Simulation summary

rev-vdW-DF2 predicts that MoH2Cp2 adsorbed on Mo(321) precovered with 10.8 H per nm² (A = 1.67 nm²) (remark: an adsorbate's ring lies on the surface, and has nearly left its metal) has a shortest Mo_ads–Mo_surf distance of 2.81 Å, a shortest C–Mo bond length between adsorbate and surface of 2.16 Å, a shortest H–Mo bond length between adsorbate and surface of 1.84 Å, a maximum C-C bond length within the adsorbate of 1.52 Å, a longest Mo-C bond length in the adsorbate of 2.55 Å and a longest Mo-H bond length in the adsorbate of 1.83 Å.